Calculated properties

We ran transition-state theory on r2SCAN+rVV10 on the reaction B-O-H* + SiCl4 → B-O-SiCl3* + HCl (next cycle's ligand exchange; following O-H* + BCl3 → O-BCl2* + HCl and then O-BCl2* + H2O → O-BCl(OH)* + HCl and then O-BCl(OH)* + H2O → O-B(OH)2* + HCl; the grafted B is bonded to one O of the surface) on hydroxylated α-cristobalite SiO2(101) (single silanols, 4.9 OH/nm²) (1.63 nm² cell) (remark: this method missed its lab check on barriers) and found that its decadic logarithm of the rate of passage over the barrier (s⁻¹ per empty site) starting from gas at 1 Torr and 100 °C is -7.9, its decadic logarithm of the rate of passage over the barrier (s⁻¹ per empty site) starting from gas at 1 Torr and 200 °C is -6.0, its decadic logarithm of the rate of passage over the barrier (s⁻¹ per empty site) starting from gas at 1 Torr and 300 °C is -4.8, its decadic logarithm of the rate of passage over the barrier (s⁻¹ per empty site) starting from gas at 1 Torr and 400 °C is -3.9, its log10(k/s⁻¹) from the adsorbed state at 100 °C is -2.4 and its log10(k/s⁻¹) from the adsorbed state at 200 °C is 0.5.